First-principles data

gas-phase dissociative ionization e⁻ + Cu(thd)2 → Cu(thd)⁺ + thd + 2 e⁻, thd: 2,2,6,6-tetramethyl-3,5-heptanedionato; ωB97M-V//ωB97X-D3(BJ) (remark: not checked against measurements); minimum energy thermochemically required for the reaction at 0 K: 10.76 eV
SiMe3Cl adsorbed on fluorinated α-Al2O3(1-102), with 8.2 terminal F and 8.2 bridging F per nm², coverage 0.82 per nm², intact; r2SCAN+rVV10 (remark: not checked against measurements; the surface is metastable, as it has a lower form; a bond of the surface opens); adsorption energy, defined as E(adsorbate/surface) − E(surface) − E(free adsorbate): -1.22 eV
Pd-site Pt in amorphous Pd80Si20, mean over sites; r2SCAN (remark: this method missed its lab check; a learned potential made the glass; sites were chosen for an easy hop of the host's atom); activation energy offset from palladium self-diffusion by vacancy hopping (migration energy difference minus vacancy binding energy): 0.09 eV
a-InZnO (In:Zn = 1:2), O atom (neighbours Zn at 1.89 Å (which has 3 O), Zn at 1.96 Å (4 O), Zn at 2.00 Å (4 O), Zn at 2.05 Å (4 O); 3.11 Å from the defect) at an O vacancy (charge 0; the missing O was bonded to 2 In and 2 Zn; nearest metals In at 1.5 Å, Zn at 1.9 Å, Zn at 2.4 Å, In at 2.5 Å and Zn at 2.9 Å); HSE06 ΔSCF on r2SCAN geometries (remark: not checked against measurements; a learned potential made the glass; includes a lasting rearrangement of the glass); oxygen 1s core-level binding energy minus its mean value in the film without defects: 0.11 eV
OH⁻-mediated Ti–O bond scission in the TiO2 model cluster Ti(OH)3-OTi(OH)3 in water, no further explicit waters, etchant at 1 mol/L, hydrolysis; r2SCAN-D4/SMD//B3LYP-D4 (remark: this method missed its lab check; the change with temperature is unreliable; the metal has fewer neighbors than in many solids, so may react far more easily than its film; the metal may hold too few waters; with so few waters the barrier may be far off; ωB97M-V's barriers on metals are below measured ones; forms with a further bridge, which can be much lower, were left out); log10(k_Eyring/s⁻¹) per bond at 80 °C with 1 mol/L etchant: 7.6
a-InGaO (In:Ga = 1:2), O atom (bonded to 2 In and 1 Ga; 3.47 Å from the defect) at interstitial H (charge -1; as H on metal; nearest metals Ga at 1.5 Å, Ga at 2.8 Å, Ga at 3.0 Å, Ga at 3.3 Å and In at 3.4 Å); HSE06 on r2SCAN geometries (remark: such values missed their lab check; a learned potential made the glass; usually not the lowest form at this charge); electric quadrupole coupling constant C_Q of the O-17 nucleus: 5.24 MHz
a bilayer of PtSSe (Se-Pt-S from the bottom) on PtS2 with its upper layer shifted 5/12 of the cell's long diagonal from AbC CaB stacking, sites lettered from the bottom, anions in capitals, strained to a common lattice, AbC AbC is at 1/3; r2SCAN+rVV10 (remark: not checked against measurements); total energy relative to the AbC AbC-stacked bilayer: 14.08 meV per unit cell; van der Waals gap (distance between facing atomic planes): 3.062 Å; electrostatic potential step Δφ across the slab (vacuum above minus below): -567.6 mV
Co (cobalt metal) [No. 225], Ti-O pair (Ti on Co's site and interstitial O), 108-site supercell, 1.83 Å apart, sharing 3 host neighbours, O beside 3 Co; r2SCAN (remark: not checked against measurements; r2SCAN overstates cobalt's moment); pair binding energy (positive when binding is favorable): -0.117 eV
reaction WO2Cl2* → WO2Cl* + Cl* on Si-terminated tetragonal WSi2(112) precovered with 4.8 CH3 per nm², 1.24 nm² cell; optB88-vdW//rev-vdW-DF2 (remark: the same calculation in rev-vdW-DF2 missed its lab check on clean surfaces' barriers; the barrier may be far too high, as the path may not begin at the reactant's lowest pose; the saddle has no imaginary mode on a rigid slab; the surface itself rearranges; the layer rearranges into a higher form than its reference, and a lower one may exist); apparent activation energy relative to the gas-phase reactant: -0.21 eV; transition-state destabilisation relative to the clean surface, both energies referenced to the gas (positive = less stable): 2.03 eV
Si self-diffusion along the Σ9 (114)[1-10] symmetric tilt grain boundary in diamond-cubic Si, charge 0; PBEsol (remark: not checked against measurements); Si vacancy migration energy along [1-10]: 1.01 eV; Si vacancy migration energy along [22-1]: 1.76 eV; Si self-interstitial migration energy along [1-10]: 0.27 eV
monoclinic HfO2 [P21/c], W on Hf's site next to Y on Hf's site, charge 0, spin 1/2, about C1 symmetry, nucleus: O with 1 W at 2.11 Å and 3 Hf at 2.17 to 2.27 Å, 2.11 Å from the atom with the most spin; HSE06; ¹⁷O A-tensor eigenvalue of smallest magnitude: 3.82 MHz; oxygen-17 hyperfine interaction tensor eigenvalue with the middle absolute value: 5.30 MHz; ¹⁷O principal hyperfine coupling constant (largest in magnitude): -10.0 MHz; core spin-polarisation contribution to A_iso(¹⁷O): 2.23 MHz
Ta substituting for Al at the Σ5 (310)[001] symmetric tilt grain boundary in θ-CuAl2, one solute atom per 0.91 nm²; r2SCAN (remark: not checked against measurements); energy change on moving the solute from a substitutional site in bulk CuAl2 to the most stable segregation site: -0.40 eV
freestanding (110)-oriented rutile GeO2 (P42/mnm) film 4 cation layers thick, 2×1 cell, with 4 HF taken up on each face per 36 Å² cell; r2SCAN+rVV10 (remark: not checked against measurements); average cation–F bond length for surface F coordinated to 1 cation: 1.81 Å; ⟨q_Bader⟩ for surface F coordinated by 1 cation: -0.74 e; mean Bader charge of surface FH species with no bonded cation neighbors: -0.01 e; ⟨d_M–O⟩ for surface μ_3-O: 1.89 Å; average Bader charge on surface O atoms bonded to 3 cations: -1.29 e; mean surface M–(μ_2-OH) distance: 1.89 Å
Ga-site vacancy close to the HfO2/GaAs(110) interface, 5.0 Å into the GaAs from interface 2, the lower (110) face of GaAs against HfO2, at a site bonded to 4 As; HSE06 (remark: one site in one model; the defect moves or rebonds away from this site); total spin magnetization in charge state 0: 1 μ_B; closest As–As distance across the vacancy at charge 0: 2.48 Å; largest local magnetic moment by Hirshfeld analysis, on Ga, charge state 0: 0.19 μ_B
gaseous SiH(OH)2, name: hydridodihydroxosilicon; G0W0@ωB97X-D3(BJ)//ωB97X-D3(BJ) (remark: not checked against measurements); vertical ionization energy from occupied level 1 (counted from the HOMO, degenerate levels as one): 8.4 eV; vertical ionization energy from occupied level 2 (counted from the HOMO, degenerate levels as one): 12.4 eV; vertical ionization energy from occupied level 3 (counted from the HOMO, degenerate levels as one): 12.7 eV; vertical ionization energy from occupied level 4 (counted from the HOMO, degenerate levels as one): 13.1 eV; vertical ionization energy from occupied level 5 (counted from the HOMO, degenerate levels as one): 13.2 eV; vertical ionization energy from occupied level 6 (counted from the HOMO, degenerate levels as one): 13.7 eV
initially bare Cu(111), then modified (added S: 4.6 per nm²), recoil ejection of S from the surface, kick along the outward normal to the S atom, which has 3 S-Cu bonds to the surface and is outermost, 0.66 nm² cell at 0 K; RPBE on r2SCAN geometries (remark: the same calculation in r2SCAN missed its lab check on differences between elements' cohesive energies); energy required to fully detach neutral S without re-optimisation of any atomic positions: 3.89 eV